Calculations on PbAs2O4 [P21/c] with r2SCAN+rVV10 yield a ΔHf of -1.37 eV per atom. With r2SCAN meta-GGA, we obtain for Sr3Ni2In3 [Cmcm] a ΔHf of -0.33 eV per atom. With r2SCAN meta-GGA, we obtain for Ga2Sr3O6 [R-3c] a ΔHf of -2.61 eV per atom. With r2SCAN meta-GGA, we obtain for Zr2Sc3N4 [R-3m] a ΔHf of -1.87 eV per atom. With r2SCAN meta-GGA, we obtain for Cu6BiSe6 [Pnma] a ΔHf of -0.21 eV per atom. With PBE0, we obtain for InSc15Mg8O32 [R-3m] a ΔHf of -3.35 eV per atom. Calculations on CsWN2 [Fd-3m] with r2SCANh yield a ΔHf of -0.55 eV per atom. Calculations on Hf4MgCa23O32 [Cmmm] with r2SCAN0 yield a ΔHf of -3.34 eV per atom.